Calculated properties

Formula; Symmetry; Functional; Remark; Result; measured
spinel ZnGa2O4; -; GGA-PBEsol; -; highest phonon frequency as q → 0 including the nonanalytic term 683 cm-1; -
CdCl2; R-3m, rhombohedral; HSE; -; highest phonon frequency as q → 0 including the nonanalytic term 230 cm-1; -
brucite (Mg(OH)2); -; r2SCANh; -; highest phonon frequency as q → 0 including the nonanalytic term 3908 cm-1; -
3R-LaCuO2; -; r2SCAN0; -; highest phonon frequency as q → 0 including the nonanalytic term 719 cm-1; -
orthorhombic PdSe2; -; r2SCAN+D4; -; highest phonon frequency as q → 0 including the nonanalytic term 268 cm-1; -
ceria (CeO2); Fm-3m; revPBE; -; "highest phonon frequency as q → 0 including the nonanalytic term 498 cm-1; zone-centre longitudinal optic mode frequency 498 cm-1"; zone-centre LO phonon = 597 cm⁻¹ (fluorite)
LiYF4; I41/a; r2SCAN+rVV10; -; highest phonon frequency as q → 0 including the nonanalytic term 599 cm-1; -
rock-salt NaCl; -; HSEsol; -; "highest phonon frequency as q → 0 including the nonanalytic term 261 cm-1; zone-centre longitudinal optic mode frequency 261 cm-1"; zone-centre LO phonon = 271 cm⁻¹
strontium hexaferrite (SrFe12O19); -; PBE+D3; "D3 may have made this false; the same as without the splitting, since it is a metal in PBE+D3"; highest phonon frequency as q → 0 including the nonanalytic term 614 cm-1; -
beta-Bi2Mo2O9; -; r²SCAN; -; highest phonon frequency as q → 0 including the nonanalytic term 925 cm-1; -
alpha-KHF2; -; PBE0; -; highest phonon frequency as q → 0 including the nonanalytic term 1697 cm-1; -
rock-salt LaS; Fm-3m, cubic; revPBE; the same as without the splitting, since it is a metal in revPBE; highest phonon frequency as q → 0 including the nonanalytic term 244 cm-1; -